Simulation summary

crystal	space group	case	method	remark	result
elementary step cyclo[CH(O)CH<sub>2</sub>CHCHCHCH]* → cyclo[CCHCH<sub>2</sub>CH(O)CHCH]* + H* on the Ru(10-15) surface	-	-	harmonic transition-state theory on rev-vdW-DF2	this method missed its lab check on barriers	200 °C forward rate constant, log10(k/s⁻¹) 6.2; 300 °C forward rate constant, log10(k/s⁻¹) 7.5; 400 °C forward rate constant, log10(k/s⁻¹) 8.4; log10 of the reverse rate constant in s⁻¹ at 300 °C, per site at unit coverages 6.8
beta-Ga<sub>2</sub>O<sub>3</sub>	C2/m, No. 12	N atom occupying an O lattice site (N<sub>O</sub>), O site with 3 Ga ligands, mean bond length 1.87 Å, net spin moment 1 μB when the charge is +2 and 0 μB when it is +1, metastable geometry at charge +2	DD-r²SCAN	from an extrapolated curve; such barriers missed their lab check, and real ones can be far lower	nonradiative electron capture barrier in the Marcus approximation, charge state +2 before capture 2.09 eV
amorphous MoO3 with 4.1 OH per nm² (a model of molybdenum's native oxide)	-	reaction O-H* + MoOF4 → O-MoOF3* + HF, 1.46 nm² cell, gas at 10 Pa	transition-state theory on ωB97M-V//r²SCAN+rVV10	r2SCAN+rVV10 missed its lab check on sticking probabilities; a lower path may exist; from a constrained structure, not a true saddle; one patch of a glass that a learned potential made; with estimated vibrations	activation energy of the reaction from the adsorbed state, from the local Arrhenius slope at 250 °C 0.79 eV; log10 k<sub>fwd</sub> (k<sub>fwd</sub> in s⁻¹, adsorbed reactant) at 250 °C 5.4; decadic logarithm of the reaction probability per incident molecule at 250 °C -5.1
W(110) (clean surface)	-	reaction HfCpCl3 → Hf(C5H5)Cl2* + Cl* (HfCpCl3 = trichloro(cyclopentadienyl)hafnium) at a full inhibitor layer of butanethiol (bound by BuSH → C4H9* + S* + ½ H2; 2.7 per nm²), less one molecule per cell,, A = 1.48 nm² per cell	rev-vdW-DF2//r²SCAN+rVV10	not checked against measurements	apparent activation energy relative to the separated reactants -1.32 eV; activation energy E<sub>a</sub> referenced to the adsorbed state 0.31 eV; ΔE, separated reactants → adsorbed products -1.70 eV
Ga1 La1 Pd2	Pnma, No. 62	r²SCAN geometry, cell setting with c < b < a	r2SCAN meta-GGA	-	resistivity–mean free path product for transport along a, constant-λ approximation 27.9 ×10⁻¹⁶ Ω m²; resistivity–mean free path product for transport along b, constant-λ approximation 19.4 ×10⁻¹⁶ Ω m²; product of bulk resistivity and electron mean free path for current along c, with constant mean free path 27.4 ×10⁻¹⁶ Ω m²; ratio λ/⟨σ⟩ of mean free path to direction-averaged conductivity (constant λ) 24.2 ×10⁻¹⁶ Ω m²
Si<sub>3</sub>Ge (space group P-4m2) in which In replaces 0.694% of the Si atoms (2.5×10²⁰ cm⁻³)	-	ordered alloy, periodic array of neutral dopants, site beside 2 Si and 2 Ge, at the undoped r2SCAN lattice, site symmetry mm2, no spin-orbit coupling	TASK on r²SCAN geometries	not checked against measurements; another form is close in energy, and other methods may prefer it	dopant scattering strength for holes 0.08 eV from the band edge at scattering vector 0.40 Å⁻¹, as rms matrix element times cell volume 320 eV Å³
Si	-	Zn-Bi pair (Zn<sub>Si</sub>–Bi<sub>Si</sub>), total magnetization (μB): 1 for q = 0, 0 for q = -1	HISS	the carrier changes its orbital on the way; from an extrapolated curve; such barriers missed their lab check, and real ones can be far lower	classical barrier for electron capture at charge state 0 (configuration-coordinate diagram) 0.74 eV
reaction CH<sub>2</sub>Br(g) + e⁻ → CHBr⁺(g) + H⁻(g) + e⁻	-	-	r²SCAN-D4//ωB97X-D3(BJ)	not checked against measurements	thermochemical onset at 0 K 12.67 eV
Si DB with three O nearest neighbours near the Si(001)/SiO<sub>2</sub> interface (model #2)	-	2.6 Å into the amorphous SiO2 from interface 1, total charge 0, reaction: Si• + H2 → Si-H + H	r²SCAN + transition-state theory with a kT/h prefactor	one path at one site in one model; the products have a lower arrangement; the same calculation in HSE06 missed its lab check	zero-point-corrected log10 of the reverse reaction rate in s⁻¹ at 125 °C 10.7; zero-point-corrected log10 of the reverse reaction rate in s⁻¹ at 400 °C 11.8
Si<sub>3</sub>Ge (space group P-4m2) in which In replaces 2.08% of the Ge atoms (2.5×10²⁰ cm⁻³)	-	ordered alloy, neutral dopants in a periodic supercell, undoped r2SCAN lattice parameters, without SOC	r2SCAN meta-GGA	the same calculation in HSE06 missed its lab check	calculated dopant-induced band-gap change ΔE<sub>g</sub> between host-derived band edges -0.076 eV
freestanding 1T-SnS<sub>2</sub> monolayer with one C adatom	-	-	r²SCAN+rVV10 + SOC	the same atoms are lower as another defect; such values missed their lab check	double donor level (+1/+2) above E<sub>v</sub> 0.24 eV; double donor level (+1/+2) below E<sub>c</sub> 1.72 eV; (+2/+1) transition level referenced to vacuum -6.87 eV; donor level (0/+1) above E<sub>v</sub> 1.07 eV; donor level (0/+1) below E<sub>c</sub> 0.88 eV; (+1/0) transition level referenced to vacuum -6.04 eV
amorphous SiO2 with 4.1 OH per nm²	-	reaction O-[C4H12NSi]* + MoOF4 → O-MoOF3* + [C4H12NSi]F at a full inhibitor layer of bis(dimethylamino)dimethylsilane (bound by SiMe2(NMe2)2 + H* → SiC4H12N* + C2H7N; 2.1 per nm²), less one molecule per cell,, 1.45 nm² cell	optB88-vdW//r²SCAN+rVV10	not checked against measurements; one patch of a glass that a learned potential made; the reference layer relaxed to a lower form; the slab has a lower form	ΔE, separated reactants → adsorbed products -0.99 eV; ΔE, separated reactants → separated products 0.03 eV